Computed values

Calculations on Hf1 Li2 Ti1 (P4mm, tetragonal) with PBEsol yield a bulk modulus B of 36 GPa. Calculations on Cd2 Mg3 Sr1 (P6/mmm, hexagonal) with PET-OMat-S (machine-learned potential) yield an average volume per atom of 26.7 Å3/atom. With r2SCAN+D3(BJ), we obtain for Hf1 Se3 (P2_1/m, monoclinic) (under biaxial strain of -1.5% in the (001) plane) a wavenumber of the lowest-lying optical phonon at the Brillouin zone centre (negative if imaginary) of 47.90 cm-1. With PET-MAD-S 1.6 (machine-learned potential), we obtain for Al3 Cu1 Ga1 In1 O8 (R3m, rhombohedral) ((0001)-plane biaxial strain: -1.5%, cell clamped out of plane) a wavenumber of the lowest-lying optical phonon at the Brillouin zone centre (negative if imaginary) of 73.61 cm-1. Calculations on O1 V1 (P4/nmm, tetragonal) with PBEsol yield a unit cell dimension a of 2.797 Å, a c-axis lattice parameter of 4.436 Å, a density ρ of 6.405 g/cm3 and an avg. NN distance rNN of 2.037 Å. Experimentally, O1 V1 (Fm-3m) has a density of 5.758 g/cm³. Calculations on Bi1 Mg1 Rb1 (P4/nmm, tetragonal) with PET-OMat-S (machine-learned potential) (remark: without LO-TO splitting) yield a top zone-centre optical mode of 228 cm-1. With r2SCAN, we obtain for Al3 Cu1 Pd2 (P4/mmm, tetragonal) a formation energy of -0.69 eV per atom. With HSE06, we obtain for Ga4AlP3Sb2 (R3m) an average volume per atom of 23.6 Å3/atom. Calculations on Al2 Hf2 O7 (C2/m, monoclinic) with BLYP yield a calculated min. direct gap of 3.892 eV. With r2SCAN, we obtain for BeHg2Te3 (Cmc21) a unit cell dimension a of 13.20 Å, a b-axis length of 7.641 Å, a c-axis lattice parameter of 7.234 Å, a density ρ of 7.220 g/cm3 and an avg. NN distance rNN of 2.576 Å. With HSE06, we obtain for Ge1 Sn2 (P3m1, trigonal) an average volume per atom of 31.1 Å3/atom. With r2SCAN+rVV10, we obtain for Cd1 Cl2 O2 Sn2 (C2/m, monoclinic) a calculated min. direct gap of 2.582 eV.